Simulation summary

amorphous HfO2 with 6.7×10¹⁴ OH/cm², methoxo(methyl)bis(methylcyclopentadienyl)hafnium adsorbed on a full inhibitor layer of aniline (bound by aniline + OH* → C6H6N* + H2O; 4.2 per nm²), less one molecule per cell,, 1.19 nm² cell | optB88-vdW//r2SCAN+rVV10 (remark: not checked against measurements; one patch of a glass that a learned potential made) | molecular adsorption energy, E(surface + molecule) − E(surface) − E(molecule) -1.13 eV
Si(100)-(2×1), with one H on each dimer atom, dicarbonyl(methylcyclopentadienyl)(nitrosyl)molybdenum adsorbed, 1.18 nm² cell | ωB97M-V//r2SCAN+rVV10 (remark: not checked against measurements) | molecular adsorption energy, E(surface + molecule) − E(surface) − E(molecule) -0.71 eV
clean Ru(0001) surface, (cyclopentadienyl)tris(dimethylamido)hafnium adsorbed on a full inhibitor layer of isopropanol (bound by iPrOH → C3H7O* + ½ H2; 3.8 per nm²), less one molecule per cell,, 1.57 nm² cell | rev-vdW-DF2//r2SCAN+rVV10 (remark: not checked against measurements) | molecular adsorption energy, E(surface + molecule) − E(surface) − E(molecule) -1.07 eV
clean Pt(111) surface, tetrakis(dimethylamido)hafnium adsorbed on a full inhibitor layer of trimethoxy(propyl)silane (bound by Si(nPr)(OMe)3 → SiC6H15O3* + ½ H2; 1.8 per nm²), less one molecule per cell,, 1.67 nm² cell | optB88-vdW//r2SCAN+rVV10 (remark: not checked against measurements) | molecular adsorption energy, E(surface + molecule) − E(surface) − E(molecule) -3.09 eV
a-Si3N4 slab terminated by NH2 (4.3 nm⁻²) and NH (4.3 nm⁻²), bis(ethylcyclopentadienyl)ruthenium adsorbed, 1.16 nm² cell | HSE06-D3(BJ)//r2SCAN+rVV10 (remark: not checked against measurements; crowded by its periodic images; one patch of a glass that a learned potential made; the slab has a lower form) | molecular adsorption energy, E(surface + molecule) − E(surface) − E(molecule) -1.05 eV
clean W(110) surface, methanesulfonic acid adsorbed, 1.13 nm² cell | r2SCAN+rVV10 (remark: a lower, reacted state exists) | molecular adsorption energy, E(surface + molecule) − E(surface) − E(molecule) -1.20 eV
amorphous SiO2 with 4.1×10¹⁴ OH/cm², bis(tert-butylimido)bis(dimethylamido)molybdenum adsorbed on a full inhibitor layer of acetic acid (bound by AcOH + OH* → C2H3O2* + H2O; 3.4 per nm²), 1.45 nm² cell | ωB97M-V//r2SCAN+rVV10 (remark: not checked against measurements; one patch of a glass that a learned potential made; the slab has a lower form) | molecular adsorption energy, E(surface + molecule) − E(surface) − E(molecule) -0.97 eV
hydroxylated monoclinic ZrO2(-111), with 4.5 bridging OH per nm², acetic acid adsorbed, 1.33 nm² cell | r2SCAN+rVV10 (remark: not checked against measurements; includes a rearrangement of the surface) | molecular adsorption energy, E(surface + molecule) − E(surface) − E(molecule) -1.53 eV
clean Cu(111) surface, dichlorobis(cyclopentadienyl)hafnium adsorbed on a full inhibitor layer of acetylacetone (enol) (bound by Hacac → C5H7O2* + ½ H2; 2.7 per nm²), 1.48 nm² cell | r2SCAN+rVV10 (remark: not checked against measurements; the inhibitors move aside, over an unknown barrier) | molecular adsorption energy, E(surface + molecule) − E(surface) − E(molecule) -0.84 eV
bare TiN(100), bis(ethylcyclopentadienyl)ruthenium adsorbed on a full inhibitor layer of hexafluoroacetylacetone (enol) (bound by Hhfac → C5HO2F6* + ½ H2; 2.8 per nm²), 1.78 nm² cell | optB88-vdW//r2SCAN+rVV10 (remark: not checked against measurements; its electronic state is in doubt) | molecular adsorption energy, E(surface + molecule) − E(surface) − E(molecule) -0.85 eV
amorphous Ta2O5 with 4.7×10¹⁴ OH/cm², tricarbonyl(trimethylenemethane)ruthenium adsorbed on a full inhibitor layer of butanethiol (bound by BuSH + OH* → C4H9S* + H2O; 3.1 per nm²), 1.27 nm² cell | rev-vdW-DF2//r2SCAN+rVV10 (remark: not checked against measurements; one patch of a glass that a learned potential made; the slab has a lower form) | molecular adsorption energy, E(surface + molecule) − E(surface) − E(molecule) -0.55 eV
Ge(100)-2×1:H, with a single H on every dimer atom, SnCl4 adsorbed, 1.28 nm² cell | HSE06-D3(BJ)//r2SCAN+rVV10 (remark: not checked against measurements) | molecular adsorption energy, E(surface + molecule) − E(surface) − E(molecule) -0.64 eV
a-Si2N2O with NH2, OH and NH surface densities of 1.7, 3.4 and 3.4 nm⁻², HfCl4 adsorbed, 1.18 nm² cell | ωB97M-V//r2SCAN+rVV10 (remark: not checked against measurements; includes a surface proton's move; one patch of a glass that a learned potential made; the slab has a lower form) | molecular adsorption energy, E(surface + molecule) − E(surface) − E(molecule) -1.93 eV
amorphous InGaZnO4 with 6.9×10¹⁴ OH/cm², HfCl4 adsorbed, 1.16 nm² cell | HSE06-D3(BJ)//r2SCAN+rVV10 (remark: not checked against measurements; includes a rearrangement of the surface; one patch of a glass that a learned potential made; the adsorbed molecule has a nearly broken bond; the slab has a lower form) | molecular adsorption energy, E(surface + molecule) − E(surface) − E(molecule) -3.43 eV
amorphous Al2O3 with 7.2×10¹⁴ OH/cm², chlorotrimethylsilane adsorbed, 1.11 nm² cell | ωB97M-V//r2SCAN+rVV10 (remark: not checked against measurements; one patch of a glass that a learned potential made; the slab has a lower form) | molecular adsorption energy, E(surface + molecule) − E(surface) − E(molecule) -0.75 eV
amorphous TiO2 with 4.1 OH per nm², bis(ethylcyclopentadienyl)ruthenium adsorbed on a full inhibitor layer of butanethiol (bound by BuSH + OH* → C4H9S* + H2O; 2.7 per nm²), 1.46 nm² cell | r2SCAN+rVV10 (remark: not checked against measurements; one patch of a glass that a learned potential made) | molecular adsorption energy, E(surface + molecule) − E(surface) − E(molecule) -0.84 eV